Relaxed structures from a DFT study of O on Ge's site at the coherent twin boundary on (111) in Ge (Fd-3m)

They can include metastable forms and reference structures, such as a clean host or a free molecule. Learned potentials proposed many of the starting structures, and made any amorphous part.

A guest at one site (Ge239O), relaxed in r2SCAN:
240
Lattice="12.042 -6.9525 0 0 13.9049 0 0 0 32.7976" pbc="T T T"
Ge 0.003 0.004 0.215
Ge 10.067 -3.598 2.42
Ge 6 -3.464 2.43
Ge 3.892 0.035 2.419
Ge 8.028 0 2.434
Ge 1.976 3.354 2.419
Ge 6.042 3.488 2.43
Ge 10.124 3.565 2.421
Ge 0 6.928 2.43
Ge 4.015 6.953 2.434
Ge 8.15 6.985 2.421
Ge 1.917 10.517 2.42
Ge 10.055 -1.232 3.248
Ge 5.947 -1.139 3.248
Ge 8.082 2.372 3.249
Ge 1.987 5.72 3.248
Ge 6.095 5.813 3.249
Ge 3.96 9.324 3.248
Ge 8.01 -4.624 3.261
Ge 1.763 -1.018 3.301
Ge 0 2.035 3.3
Ge 4.033 2.329 3.262
Ge 10.277 5.933 3.305
O 12.038 6.949 3.294
Ge 0 9.249 3.261
Ge 8.029 -4.636 5.716
Ge 6.01 -1.153 5.702
Ge 10.034 -1.171 5.702
Ge 1.977 -1.142 5.747
Ge -0.001 2.283 5.746
Ge 4.012 2.316 5.717
Ge 8.038 2.322 5.702
Ge 2.007 5.781 5.702
Ge 6.03 5.8 5.702
Ge 10.062 5.809 5.749
Ge 0 9.272 5.716
Ge 4.003 9.275 5.702
Ge 4.006 -2.313 6.521
Ge 8.021 -2.317 6.528
Ge 6.025 1.165 6.528
Ge 10.039 1.152 6.528
Ge 0 4.626 6.52
Ge 4.021 4.635 6.528
Ge 8.035 4.639 6.522
Ge 2.004 8.105 6.528
Ge 6.018 8.118 6.528
Ge 10.029 -5.79 6.578
Ge 2.014 1.162 6.578
Ge 0 11.58 6.578
Ge 10.032 -5.791 9.047
Ge 4.007 -2.313 9.006
Ge 8.024 -2.315 9.008
Ge 2.012 1.161 9.047
Ge 6.026 1.162 9.009
Ge 10.036 1.154 9.008
Ge 0.001 4.627 9.006
Ge 4.019 4.638 9.009
Ge 8.036 4.639 9.007
Ge 2.007 8.107 9.008
Ge 6.018 8.114 9.008
Ge 0.001 11.583 9.047
Ge 8.019 -4.63 9.842
Ge 6.017 -1.157 9.831
Ge 10.035 -1.163 9.83
Ge 4.023 2.323 9.842
Ge 8.031 2.319 9.831
Ge 2.007 5.789 9.83
Ge 6.024 5.796 9.831
Ge 0 9.259 9.842
Ge 4.01 9.272 9.83
Ge 2.009 -1.16 9.853
Ge 0 2.319 9.853
Ge 10.033 5.793 9.852
Ge 8.024 -4.632 12.295
Ge 2.01 -1.159 12.304
Ge 6.02 -1.157 12.287
Ge 10.037 -1.16 12.287
Ge 0.001 2.32 12.304
Ge 4.02 2.321 12.296
Ge 8.031 2.32 12.287
Ge 2.008 5.792 12.287
Ge 6.024 5.795 12.287
Ge 10.034 5.793 12.303
Ge 0.001 9.265 12.295
Ge 4.013 9.272 12.287
Ge 6.017 -3.474 13.11
Ge 10.032 -3.475 13.113
Ge 0 0 13.115
Ge 4.017 0.002 13.113
Ge 8.028 0 13.103
Ge 2.01 3.477 13.113
Ge 6.025 3.479 13.11
Ge 10.036 3.473 13.113
Ge 0 6.948 13.11
Ge 4.014 6.953 13.103
Ge 8.026 6.955 13.113
Ge 2.007 10.426 13.113
Ge 6.02 -3.474 15.567
Ge 10.034 -3.475 15.569
Ge 0.001 0 15.571
Ge 4.016 0.001 15.569
Ge 8.029 0 15.562
Ge 2.009 3.477 15.569
Ge 6.024 3.478 15.567
Ge 10.036 3.475 15.569
Ge 0.001 6.95 15.567
Ge 4.015 6.953 15.562
Ge 8.028 6.954 15.569
Ge 2.008 10.428 15.569
Ge 10.034 -5.793 16.387
Ge 4.013 -2.317 16.387
Ge 8.027 -2.317 16.384
Ge 2.008 1.159 16.387
Ge 6.023 1.16 16.384
Ge 10.035 1.157 16.384
Ge 0 4.634 16.387
Ge 4.016 4.636 16.384
Ge 8.029 4.636 16.387
Ge 2.007 8.109 16.384
Ge 6.02 8.112 16.384
Ge 0 11.587 16.387
Ge 10.035 -5.793 18.844
Ge 4.014 -2.317 18.843
Ge 8.028 -2.317 18.841
Ge 2.008 1.159 18.844
Ge 6.022 1.159 18.841
Ge 10.036 1.158 18.841
Ge 0.001 4.635 18.843
Ge 4.015 4.636 18.841
Ge 8.029 4.635 18.843
Ge 2.008 8.111 18.841
Ge 6.021 8.112 18.841
Ge 0.001 11.587 18.844
Ge 8.027 -4.634 19.659
Ge 2.007 -1.159 19.661
Ge 6.021 -1.158 19.659
Ge 10.034 -1.159 19.659
Ge 0 2.317 19.661
Ge 4.015 2.318 19.659
Ge 8.028 2.317 19.659
Ge 2.007 5.794 19.659
Ge 6.021 5.794 19.659
Ge 10.035 5.794 19.661
Ge 0 9.269 19.659
Ge 4.013 9.269 19.659
Ge 8.027 -4.633 22.113
Ge 2.009 -1.159 22.115
Ge 6.023 -1.157 22.113
Ge 10.035 -1.158 22.113
Ge 0.001 2.319 22.115
Ge 4.017 2.319 22.113
Ge 8.029 2.317 22.113
Ge 2.009 5.795 22.113
Ge 6.021 5.795 22.113
Ge 10.035 5.794 22.115
Ge 0.001 9.268 22.113
Ge 4.015 9.27 22.113
Ge 6.019 -3.475 22.935
Ge 10.033 -3.475 22.934
Ge 0 0 22.935
Ge 4.016 0.001 22.934
Ge 8.028 0 22.937
Ge 2.009 3.478 22.934
Ge 6.023 3.478 22.935
Ge 10.035 3.474 22.934
Ge 0 6.95 22.935
Ge 4.014 6.952 22.937
Ge 8.026 6.954 22.934
Ge 2.007 10.426 22.934
Ge 6.019 -3.475 25.413
Ge 10.032 -3.474 25.411
Ge 0 0 25.411
Ge 4.017 0.002 25.411
Ge 8.028 0 25.416
Ge 2.01 3.478 25.411
Ge 6.024 3.478 25.412
Ge 10.036 3.473 25.412
Ge 0 6.95 25.413
Ge 4.014 6.953 25.416
Ge 8.026 6.955 25.412
Ge 2.007 10.426 25.411
Ge 8.026 -4.632 26.234
Ge 2.011 -1.16 26.225
Ge 6.022 -1.158 26.238
Ge 10.036 -1.158 26.238
Ge 0.001 2.322 26.225
Ge 4.019 2.32 26.234
Ge 8.029 2.318 26.238
Ge 2.008 5.795 26.238
Ge 6.022 5.795 26.238
Ge 10.033 5.793 26.225
Ge 0.002 9.267 26.235
Ge 4.015 9.27 26.238
Ge 8.031 -4.636 28.689
Ge 2.006 -1.158 28.675
Ge 6.021 -1.16 28.695
Ge 10.036 -1.158 28.695
Ge 0 2.317 28.675
Ge 4.012 2.316 28.688
Ge 8.027 2.319 28.695
Ge 2.005 5.794 28.695
Ge 6.021 5.792 28.695
Ge 10.036 5.794 28.676
Ge 0.001 9.273 28.69
Ge 4.015 9.271 28.695
Ge 10.042 -5.797 29.492
Ge 4.01 -2.314 29.509
Ge 8.03 -2.319 29.511
Ge 2.002 1.156 29.49
Ge 6.018 1.159 29.51
Ge 10.037 1.162 29.511
Ge 0.001 4.63 29.509
Ge 4.013 4.633 29.51
Ge 8.033 4.638 29.509
Ge 2.007 8.114 29.511
Ge 6.025 8.112 29.511
Ge 0.001 11.596 29.493
Ge 10.116 -5.84 31.942
Ge 1.927 1.113 31.939
Ge 0 11.682 31.943
Ge 4.002 -2.31 31.97
Ge 8.036 -2.324 31.972
Ge 6.01 1.156 31.972
Ge 10.039 1.171 31.972
Ge 0 4.621 31.97
Ge 4.006 4.628 31.972
Ge 8.04 4.642 31.97
Ge 2.005 8.122 31.972
Ge 6.033 8.109 31.972
Ge 6.015 -3.471 32.772
Ge 10.04 -3.523 32.755
Ge 3.971 0.021 32.755
Ge 8.029 0.001 32.776
Ge 2.004 3.429 32.755
Ge 6.028 3.481 32.772
Ge 10.075 3.505 32.756
Ge 0.001 6.945 32.772
Ge 4.016 6.954 32.776
Ge 8.073 6.973 32.756
Ge 1.969 10.457 32.756

A guest at one site (Ge239O), relaxed in r2SCAN:
240
Lattice="12.042 -6.9525 0 0 13.9049 0 0 0 32.7976" pbc="T T T"
Ge 10.039 3.486 0.051
Ge 8.038 6.951 0.051
Ge 0.138 0.08 0.238
O 0.695 0.402 2.145
Ge 10.06 -3.596 2.427
Ge 4.019 0.029 2.418
Ge 8.028 -0.041 2.448
Ge 12.022 -0.002 2.448
Ge 2.035 3.466 2.418
Ge 3.979 6.973 2.448
Ge 6.009 10.413 2.447
Ge 1.915 10.511 2.427
Ge 6.032 3.483 2.45
Ge 9.987 3.543 2.504
Ge 8.062 6.878 2.504
Ge 1.871 -0.962 3.111
Ge 0.103 2.102 3.111
Ge 10.221 5.901 3.198
Ge 5.998 -1.18 3.261
Ge 10.049 -1.236 3.261
Ge 4.032 2.328 3.256
Ge 8.025 2.293 3.271
Ge 11.984 2.329 3.252
Ge 1.977 5.785 3.261
Ge 5.998 5.804 3.271
Ge 8.008 9.214 3.252
Ge 3.954 9.321 3.261
Ge 12.02 -4.755 5.626
Ge 9.959 5.75 5.64
Ge 1.892 12.787 5.626
Ge 5.98 -1.176 5.709
Ge 10.003 -1.184 5.707
Ge 3.996 2.307 5.711
Ge 7.998 2.293 5.719
Ge 12.019 2.316 5.705
Ge 1.971 5.767 5.709
Ge 5.984 5.78 5.719
Ge 3.976 9.255 5.707
Ge 8.015 9.251 5.705
Ge 12.006 -2.392 6.458
Ge 7.991 -2.341 6.53
Ge 5.994 1.138 6.538
Ge 10.019 1.143 6.527
Ge 1.992 1.15 6.542
Ge 3.982 4.622 6.538
Ge 7.987 4.611 6.537
Ge 11.969 4.64 6.517
Ge 10.003 8.046 6.517
Ge 1.969 8.091 6.53
Ge 5.999 8.105 6.527
Ge 3.932 11.593 6.458
Ge 12.013 -2.364 8.964
Ge 7.996 -2.333 9.006
Ge 1.981 1.144 9.018
Ge 5.995 1.143 9.014
Ge 10.012 1.139 9.006
Ge 3.987 4.62 9.014
Ge 7.995 4.616 9.012
Ge 12.013 4.626 8.998
Ge 1.978 8.091 9.006
Ge 5.993 8.101 9.006
Ge 10.013 8.09 8.998
Ge 3.959 11.586 8.964
Ge 12.012 -4.659 9.834
Ge 5.979 -1.18 9.814
Ge 10.016 -1.184 9.812
Ge 3.989 2.303 9.836
Ge 8.004 2.298 9.835
Ge 12.016 2.307 9.825
Ge 1.967 5.768 9.814
Ge 5.992 5.783 9.835
Ge 10.003 5.775 9.829
Ge 3.982 9.266 9.812
Ge 8.006 9.253 9.825
Ge 1.971 12.733 9.834
Ge 12.021 -4.648 12.29
Ge 5.993 -1.176 12.276
Ge 10.02 -1.176 12.275
Ge 3.994 2.306 12.291
Ge 8.009 2.303 12.289
Ge 12.021 2.308 12.283
Ge 1.978 5.777 12.276
Ge 5.999 5.785 12.289
Ge 10.013 5.781 12.285
Ge 3.992 9.265 12.275
Ge 8.009 9.257 12.283
Ge 1.985 12.735 12.29
Ge 10.014 -3.489 13.106
Ge 3.993 -0.012 13.108
Ge 8.007 -0.019 13.094
Ge 12.02 -0.011 13.102
Ge 1.986 3.464 13.108
Ge 6.002 3.465 13.107
Ge 10.015 3.464 13.108
Ge 3.987 6.944 13.094
Ge 8.008 6.941 13.107
Ge 12.019 6.939 13.107
Ge 1.986 10.417 13.106
Ge 6.001 10.415 13.102
Ge 10.021 -3.484 15.566
Ge 4.001 -0.009 15.567
Ge 8.014 -0.012 15.558
Ge 12.028 -0.008 15.564
Ge 1.993 3.469 15.567
Ge 6.008 3.468 15.567
Ge 10.022 3.468 15.567
Ge 3.996 6.946 15.558
Ge 8.014 6.945 15.567
Ge 12.028 6.944 15.567
Ge 1.994 10.42 15.566
Ge 6.007 10.42 15.564
Ge 8.014 -2.326 16.388
Ge 12.028 -2.325 16.387
Ge 6.01 1.149 16.386
Ge 10.02 1.149 16.384
Ge 1.993 1.151 16.387
Ge 4 4.63 16.386
Ge 8.015 4.627 16.387
Ge 12.029 4.627 16.387
Ge 1.993 8.103 16.388
Ge 6.005 8.103 16.384
Ge 10.021 8.104 16.387
Ge 4.001 11.579 16.387
Ge 8.022 -2.321 18.849
Ge 12.035 -2.321 18.847
Ge 2 1.155 18.847
Ge 6.016 1.153 18.848
Ge 10.028 1.154 18.845
Ge 4.007 4.633 18.848
Ge 8.022 4.631 18.846
Ge 12.036 4.631 18.847
Ge 2.001 8.107 18.849
Ge 6.013 8.107 18.845
Ge 10.029 8.108 18.847
Ge 4.008 11.583 18.847
Ge 12.036 -4.638 19.667
Ge 6.014 -1.164 19.671
Ge 10.03 -1.162 19.67
Ge 4.008 2.314 19.665
Ge 8.023 2.314 19.667
Ge 12.035 2.314 19.666
Ge 1.999 5.79 19.671
Ge 6.016 5.791 19.667
Ge 10.029 5.79 19.666
Ge 4.008 9.267 19.67
Ge 8.021 9.266 19.666
Ge 2.001 12.742 19.667
Ge 8.031 -4.635 22.123
Ge 2.009 -1.159 22.124
Ge 6.022 -1.161 22.129
Ge 10.039 -1.156 22.129
Ge 0.001 2.319 22.124
Ge 4.015 2.318 22.123
Ge 8.031 2.319 22.125
Ge 2.006 5.796 22.129
Ge 6.024 5.795 22.125
Ge 10.037 5.795 22.123
Ge 0.002 9.273 22.123
Ge 4.018 9.272 22.129
Ge 0.001 0.001 22.947
Ge 4.014 0 22.95
Ge 8.029 0.001 22.947
Ge 2.007 3.476 22.95
Ge 6.022 3.477 22.946
Ge 4.016 6.953 22.947
Ge 6.028 -3.48 22.958
Ge 10.037 -3.476 22.95
Ge 10.039 3.479 22.95
Ge 0.001 6.96 22.958
Ge 8.033 6.954 22.95
Ge 2.008 10.43 22.95
Ge 6.041 -3.479 25.443
Ge 10.045 -3.471 25.432
Ge 0.008 0.005 25.427
Ge 4.02 0.003 25.431
Ge 8.037 0.006 25.425
Ge 2.012 3.48 25.431
Ge 6.029 3.481 25.426
Ge 10.047 3.486 25.432
Ge 0.008 6.971 25.443
Ge 4.024 6.957 25.425
Ge 8.042 6.958 25.432
Ge 2.017 10.435 25.432
Ge 6.032 -1.154 26.247
Ge 8.04 2.325 26.246
Ge 2.017 5.801 26.247
Ge 6.034 5.801 26.246
Ge 8.056 -4.638 26.28
Ge 2.012 -1.154 26.257
Ge 10.045 -1.15 26.252
Ge 0.007 2.32 26.257
Ge 4.022 2.322 26.252
Ge 10.05 5.802 26.261
Ge 0.011 9.295 26.28
Ge 4.027 9.274 26.252
Ge 8.07 -4.642 28.75
Ge 6.036 -1.153 28.7
Ge 2.017 -1.15 28.716
Ge 10.05 -1.145 28.707
Ge 0.013 2.322 28.716
Ge 4.031 2.328 28.71
Ge 8.047 2.33 28.699
Ge 2.019 5.804 28.7
Ge 6.042 5.804 28.699
Ge 10.051 5.803 28.723
Ge 0.015 9.31 28.75
Ge 4.033 9.276 28.707
Ge 4.03 -2.309 29.519
Ge 8.045 -2.309 29.522
Ge 2.019 1.166 29.524
Ge 6.045 1.168 29.512
Ge 10.05 1.175 29.53
Ge 0.015 4.645 29.52
Ge 8.043 4.644 29.528
Ge 4.034 4.651 29.512
Ge 2.023 8.122 29.522
Ge 6.042 8.117 29.53
Ge 10.09 -5.812 29.603
Ge 0.012 11.645 29.603
Ge 4.028 -2.306 31.974
Ge 8.035 -2.304 31.974
Ge 2.064 1.192 31.984
Ge 6.063 1.177 31.964
Ge 10.056 1.181 31.985
Ge 0.017 4.642 31.974
Ge 4.05 4.662 31.964
Ge 8.054 4.65 31.983
Ge 2.022 8.111 31.974
Ge 6.051 8.119 31.985
Ge 10.089 -5.809 32.105
Ge 0.013 11.642 32.105
Ge 6.032 -3.468 32.792
Ge 10.042 -3.461 32.785
Ge 4.062 0.02 32.771
Ge 8.054 0.009 32.794
Ge 2.048 3.508 32.771
Ge 6.046 3.491 32.791
Ge 0.012 6.958 32.792
Ge 4.035 6.971 32.794
Ge 2.024 10.428 32.785

A guest at one site (Ge239O), relaxed in r2SCAN:
240
Lattice="12.042 -6.9525 0 0 13.9049 0 0 0 32.7976" pbc="T T T"
Ge 10.065 -3.507 0.033
Ge 2.018 3.448 0.018
Ge 10.066 3.483 0.019
Ge 8.07 6.943 0.035
Ge 0.264 -0.151 0.108
O 0.702 -0.397 1.874
Ge 5.986 -3.455 2.444
Ge 4.06 0.035 2.395
Ge 12.025 0.009 2.446
Ge 8.054 0.053 2.445
Ge 6.005 3.489 2.446
Ge 3.977 6.908 2.444
Ge 1.997 10.374 2.392
Ge 10.006 -3.477 2.482
Ge 1.857 3.331 2.474
Ge 10.086 3.682 2.475
Ge 8.016 6.975 2.485
Ge 1.984 -1.144 2.954
Ge 11.837 -4.899 3.29
Ge 6.03 -1.129 3.257
Ge 10.027 -1.146 3.282
Ge 3.973 2.331 3.251
Ge 12.009 2.349 3.251
Ge 8.06 2.41 3.259
Ge 1.944 5.721 3.261
Ge 6.003 5.795 3.279
Ge 10.169 6.108 3.286
Ge 3.987 9.247 3.256
Ge 7.971 9.3 3.264
Ge 1.872 -1.081 5.52
Ge 8 -4.618 5.72
Ge 11.973 -4.615 5.719
Ge 5.98 -1.135 5.703
Ge 9.99 -1.13 5.727
Ge 3.974 2.329 5.704
Ge 12.013 2.347 5.705
Ge 8.001 2.352 5.709
Ge 1.966 5.8 5.711
Ge 5.974 5.82 5.726
Ge 9.981 5.843 5.715
Ge 3.972 9.294 5.703
Ge 3.904 -2.255 6.423
Ge 7.981 -2.301 6.541
Ge 11.995 -2.289 6.538
Ge 1.948 1.182 6.507
Ge 5.988 1.183 6.525
Ge 10.006 1.194 6.537
Ge 3.972 4.645 6.538
Ge 7.98 4.665 6.538
Ge 11.991 4.677 6.506
Ge 1.969 8.128 6.526
Ge 5.984 8.146 6.54
Ge 9.993 -5.77 6.597
Ge 3.954 -2.283 8.939
Ge 7.992 -2.298 9.016
Ge 12.008 -2.304 9.016
Ge 1.971 1.166 8.992
Ge 5.995 1.179 9.004
Ge 10.009 1.179 9.014
Ge 3.983 4.647 9.014
Ge 7.999 4.657 9.016
Ge 12.017 4.662 8.992
Ge 1.976 8.124 9.004
Ge 5.986 8.132 9.015
Ge 9.996 -5.771 9.055
Ge 12.017 -4.62 9.842
Ge 1.973 -1.14 9.831
Ge 5.971 -1.146 9.807
Ge 10.002 -1.141 9.837
Ge 3.979 2.326 9.824
Ge 8 2.336 9.834
Ge 12.016 2.342 9.824
Ge 1.976 5.808 9.834
Ge 5.988 5.812 9.837
Ge 10.009 5.807 9.842
Ge 3.977 9.305 9.806
Ge 7.987 -4.613 9.852
Ge 8.002 -4.619 12.301
Ge 12.027 -4.622 12.295
Ge 1.986 -1.146 12.288
Ge 5.988 -1.149 12.271
Ge 10.013 -1.146 12.292
Ge 3.991 2.327 12.283
Ge 8.007 2.33 12.29
Ge 12.022 2.333 12.283
Ge 1.986 5.806 12.29
Ge 6 5.808 12.291
Ge 10.016 5.801 12.295
Ge 3.99 9.294 12.271
Ge 12.023 -6.942 13.109
Ge 5.994 -3.461 13.109
Ge 10.016 -3.465 13.11
Ge 3.992 0.011 13.108
Ge 7.999 0.008 13.099
Ge 12.022 0.015 13.106
Ge 1.99 3.489 13.112
Ge 5.998 3.486 13.105
Ge 10.016 3.484 13.112
Ge 3.992 6.973 13.098
Ge 8.009 6.963 13.11
Ge 1.986 10.442 13.108
Ge 12.032 -6.946 15.568
Ge 6.006 -3.467 15.568
Ge 10.025 -3.469 15.568
Ge 4.003 0.007 15.567
Ge 8.013 0.005 15.561
Ge 12.032 0.008 15.566
Ge 1.999 3.484 15.57
Ge 6.009 3.482 15.565
Ge 10.025 3.48 15.57
Ge 4.003 6.964 15.561
Ge 8.017 6.959 15.568
Ge 1.996 10.436 15.567
Ge 10.025 -5.788 16.386
Ge 4.002 -2.311 16.39
Ge 8.017 -2.312 16.385
Ge 12.033 -2.311 16.386
Ge 1.997 1.165 16.388
Ge 6.01 1.164 16.388
Ge 10.022 1.161 16.385
Ge 4.005 4.645 16.384
Ge 8.017 4.639 16.386
Ge 12.032 4.64 16.388
Ge 1.997 8.118 16.388
Ge 6.011 8.118 16.385
Ge 10.035 -5.793 18.845
Ge 4.013 -2.316 18.848
Ge 8.027 -2.317 18.845
Ge 2.006 1.16 18.846
Ge 6.021 1.158 18.848
Ge 10.033 1.157 18.844
Ge 0 4.636 18.845
Ge 4.015 4.638 18.844
Ge 8.027 4.635 18.845
Ge 2.008 8.112 18.848
Ge 6.021 8.113 18.844
Ge -0.001 11.588 18.847
Ge 8.029 -4.636 19.664
Ge 2.006 -1.158 19.666
Ge 6.021 -1.162 19.668
Ge 10.034 -1.161 19.665
Ge -0.001 2.318 19.664
Ge 4.014 2.318 19.663
Ge 8.029 2.317 19.665
Ge 2.007 5.793 19.665
Ge 6.023 5.795 19.665
Ge 10.034 5.794 19.664
Ge -0.001 9.269 19.663
Ge 4.016 9.27 19.668
Ge 8.041 -4.641 22.122
Ge 2.017 -1.163 22.121
Ge 6.034 -1.168 22.126
Ge 10.044 -1.166 22.121
Ge 0.008 2.313 22.12
Ge 4.025 2.313 22.119
Ge 8.04 2.314 22.121
Ge 2.017 5.786 22.122
Ge 6.033 5.791 22.121
Ge 10.044 5.791 22.12
Ge 0.011 9.264 22.119
Ge 4.03 9.265 22.126
Ge 0.009 -0.005 22.943
Ge 4.027 -0.007 22.941
Ge 8.04 -0.005 22.944
Ge 2.016 3.466 22.944
Ge 6.033 3.472 22.942
Ge 10.048 3.474 22.944
Ge 0.009 6.945 22.942
Ge 4.024 6.945 22.944
Ge 2.02 10.422 22.941
Ge 6.04 -3.487 22.958
Ge 10.045 -3.483 22.95
Ge 8.039 6.948 22.95
Ge 6.059 -3.498 25.444
Ge 10.056 -3.488 25.432
Ge 0.019 -0.01 25.422
Ge 4.038 -0.014 25.419
Ge 8.051 -0.01 25.422
Ge 2.025 3.457 25.424
Ge 6.044 3.468 25.42
Ge 10.061 3.47 25.423
Ge 0.019 6.938 25.42
Ge 4.034 6.938 25.422
Ge 8.049 6.941 25.433
Ge 2.032 10.415 25.419
Ge 2.03 -1.17 26.236
Ge 6.048 -1.173 26.244
Ge 4.041 2.304 26.239
Ge 8.056 2.311 26.239
Ge 2.028 5.775 26.238
Ge 0.026 9.256 26.239
Ge 4.041 9.256 26.244
Ge 8.072 -4.658 26.289
Ge 10.057 -1.168 26.252
Ge 0.018 2.302 26.256
Ge 6.041 5.782 26.252
Ge 10.059 5.788 26.255
Ge 2.038 -1.176 28.688
Ge 6.057 -1.18 28.697
Ge 10.062 -1.17 28.71
Ge 0.026 2.296 28.716
Ge 4.053 2.299 28.692
Ge 8.066 2.311 28.691
Ge 2.031 5.764 28.69
Ge 6.045 5.776 28.71
Ge 10.066 5.783 28.716
Ge 0.036 9.247 28.692
Ge 4.051 9.25 28.697
Ge 8.098 -4.675 28.764
Ge 4.045 -2.334 29.505
Ge 8.062 -2.338 29.531
Ge 2.043 1.141 29.499
Ge 6.068 1.145 29.499
Ge 10.068 1.154 29.524
Ge 0.024 4.617 29.525
Ge 4.036 4.611 29.524
Ge 8.057 4.624 29.525
Ge 2.043 8.079 29.498
Ge 6.057 8.093 29.531
Ge 0.034 11.568 29.499
Ge 10.12 -5.842 29.64
Ge 6.098 1.15 31.948
Ge 2.1 1.154 31.949
Ge 2.053 8.049 31.947
Ge 0.05 11.51 31.95
Ge 4.043 -2.334 31.958
Ge 8.066 -2.347 31.987
Ge 10.077 1.158 31.986
Ge 0.017 4.607 31.982
Ge 4.035 4.599 31.986
Ge 8.061 4.634 31.983
Ge 6.066 8.093 31.987
Ge 10.177 -5.876 32.155
Ge 4.101 0 32.748
Ge 2.051 10.355 32.746
Ge 6.042 -3.488 32.789
Ge 8.083 -0.017 32.79
Ge 6.056 3.462 32.788
Ge 0.031 6.931 32.788
Ge 4.056 6.916 32.789
